amorphous In-Ga-Zn oxide (In:Ga:Zn = 2:3:1), 24 In atoms, defect-free, quenched sample 2
functional: LAK on r2SCAN geometries
remark: such values missed their lab check, which had only other elements; a learned potential made the glass
absolute indium-115 quadrupolar coupling C_Q averaged over all indium atoms: 189 MHz
mean absolute value of C_Q (e²qQ/h) for ¹¹⁵In in the 9 InO5 polyhedra: 188 MHz
mean absolute value of C_Q (e²qQ/h) for ¹¹⁵In in the 14 InO6 polyhedra: 190 MHz

amorphous form of InGaZnO4, in the absence of defects
functional: r2SCAN with semicore states
remark: such values missed their lab check, which had only other elements; a learned potential made the glass
average absolute indium-115 quadrupole coupling constant C_Q (mean of 8 quenched samples): 218 MHz
mean absolute ¹¹⁵In quadrupolar coupling constant C_Q (minimum of 8 quenched samples): 201 MHz
average magnitude of the ¹¹⁵In quadrupole coupling constant C_Q, highest of 8 melt-quenched structures: 246 MHz
scatter (1σ) of the mean size of the quadrupole coupling C_Q of ¹¹⁵In (over 8 quenched samples): 16 MHz

amorphous In-Ga-Zn oxide (In:Ga:Zn = 5:1:3), 40 In atoms, defect-free, quenched sample 3
functional: LAK on r2SCAN geometries
remark: such values missed their lab check, which had only other elements; a learned potential made the glass
absolute indium-115 quadrupolar coupling C_Q averaged over all indium atoms: 197 MHz
mean absolute value of C_Q (e²qQ/h) for ¹¹⁵In in the 21 InO5 polyhedra: 199 MHz
mean absolute value of C_Q (e²qQ/h) for ¹¹⁵In in the 18 InO6 polyhedra: 190 MHz

amorphous mixed oxide of indium, gallium and zinc in the atomic proportions 1:1:4, 12 In atoms, no defects, quench #1
functional: HSE06 on r2SCAN geometries
remark: such values missed their lab check, which had only other elements; a learned potential made the glass
absolute indium-115 quadrupolar coupling C_Q averaged over all indium atoms: 206 MHz
mean absolute value of C_Q (e²qQ/h) for ¹¹⁵In in the 9 InO5 polyhedra: 214 MHz

amorphous mixed oxide of indium, gallium and zinc in the atomic proportions 2:1:1, 36 In atoms, no defects, quench #5
functional: r2SCAN
remark: such values missed their lab check, which had only other elements; a learned potential made the glass
absolute indium-115 quadrupolar coupling C_Q averaged over all indium atoms: 200 MHz
mean absolute value of C_Q (e²qQ/h) for ¹¹⁵In in the 4 InO4 polyhedra: 293 MHz
mean absolute value of C_Q (e²qQ/h) for ¹¹⁵In in the 17 InO5 polyhedra: 202 MHz
mean absolute value of C_Q (e²qQ/h) for ¹¹⁵In in the 15 InO6 polyhedra: 173 MHz

amorphous mixed oxide of indium, gallium and zinc in the atomic proportions 3:2:1, 36 In atoms, no defects, quench #1
functional: r2SCAN
remark: such values missed their lab check, which had only other elements; a learned potential made the glass
absolute indium-115 quadrupolar coupling C_Q averaged over all indium atoms: 208 MHz
mean absolute value of C_Q (e²qQ/h) for ¹¹⁵In in the 17 InO5 polyhedra: 236 MHz
mean absolute value of C_Q (e²qQ/h) for ¹¹⁵In in the 19 InO6 polyhedra: 183 MHz

amorphous mixed oxide of indium, gallium and zinc in the atomic proportions 2:2:1, in the absence of defects
functional: HSE06 on r2SCAN geometries
remark: such values missed their lab check, which had only other elements; a learned potential made the glass
average absolute indium-115 quadrupole coupling constant C_Q (mean of 8 quenched samples): 220 MHz
mean absolute ¹¹⁵In quadrupolar coupling constant C_Q (minimum of 8 quenched samples): 201 MHz
average magnitude of the ¹¹⁵In quadrupole coupling constant C_Q, highest of 8 melt-quenched structures: 241 MHz
scatter (1σ) of the mean size of the quadrupole coupling C_Q of ¹¹⁵In (over 8 quenched samples): 14 MHz

amorphous indium-gallium oxide (1:1 In:Ga), 36 In atoms, no defects, quench #1
functional: LAK on r2SCAN geometries
remark: such values missed their lab check, which had only other elements; a learned potential made the glass
absolute indium-115 quadrupolar coupling C_Q averaged over all indium atoms: 212 MHz
mean absolute value of C_Q (e²qQ/h) for ¹¹⁵In in the 13 InO5 polyhedra: 231 MHz
mean absolute value of C_Q (e²qQ/h) for ¹¹⁵In in the 20 InO6 polyhedra: 197 MHz

amorphous indium-gallium oxide (3:1 In:Ga), in the absence of defects
functional: r2SCAN with semicore states
remark: such values missed their lab check, which had only other elements; a learned potential made the glass
average absolute indium-115 quadrupole coupling constant C_Q (mean of 4 quenched samples): 223 MHz
mean absolute ¹¹⁵In quadrupolar coupling constant C_Q (minimum of 4 quenched samples): 210 MHz
average magnitude of the ¹¹⁵In quadrupole coupling constant C_Q, highest of 4 melt-quenched structures: 236 MHz
scatter (1σ) of the mean size of the quadrupole coupling C_Q of ¹¹⁵In (over 4 quenched samples): 13 MHz

amorphous In-Ga-Zn oxide (In:Ga:Zn = 3:1:2), 36 In atoms, defect-free, quenched sample 6
functional: r2SCAN
remark: such values missed their lab check, which had only other elements; a learned potential made the glass
absolute indium-115 quadrupolar coupling C_Q averaged over all indium atoms: 209 MHz
mean absolute value of C_Q (e²qQ/h) for ¹¹⁵In in the 17 InO5 polyhedra: 222 MHz
mean absolute value of C_Q (e²qQ/h) for ¹¹⁵In in the 18 InO6 polyhedra: 202 MHz

amorphous In-Ga-Zn oxide (In:Ga:Zn = 1:4:1), 12 In atoms, defect-free, quenched sample 2
functional: r2SCAN
remark: such values missed their lab check, which had only other elements; a learned potential made the glass
absolute indium-115 quadrupolar coupling C_Q averaged over all indium atoms: 209 MHz
mean absolute value of C_Q (e²qQ/h) for ¹¹⁵In in the 7 InO5 polyhedra: 234 MHz
mean absolute value of C_Q (e²qQ/h) for ¹¹⁵In in the 4 InO6 polyhedra: 168 MHz